Simulation summary

## In$_{4}$Ga$_{4}$S$_{3}$Se$_{5}$ in P3m1
r2SCAN+D3(BJ) results
electron effective mass: 0.16 m0

## tin nitride in I-43d
PBEsol results
electron effective mass: 0.09 m0

## Ba$_{2}$ZrTiO$_{6}$ in P4/mmm, +2% strain applied along the [001] axis
PBEsol results
electron effective mass: 0.60 m0

## SnSiO$_{4}$ in P2$_{1}$/c, +1% strain applied along the [100] axis
PBEsol results
electron effective mass: 0.28 m0

## PbS$_{2}$O$_{5}$ in P2$_{1}$/c, +1% (001) biaxial strain
PBE results
remark: doubtful
electron effective mass: 1.68 m0

## W3MoO12 in R-3
PBE results
remark: doubtful
electron effective mass: 0.23 m0

## Zr$_{3}$Si$_{3}$N$_{8}$ in P-6
PBEsol results
electron effective mass: 0.46 m0

## Zr$_{2}$Se$_{3}$S, 2D slab, ε$_{biax}$ = +3% in plane
GFN1-xTB (tight binding) results
remark: doubtful
electron effective mass: 1.24 m0